DFT results

HSe (P41212) by LDA => bulk modulus B_0 21 GPa
AlBN2 (C2/m) by r2SCAN (remark: doubtful: it includes the strain energy of another functional's geometry) => formation enthalpy -0.94 eV atom⁻¹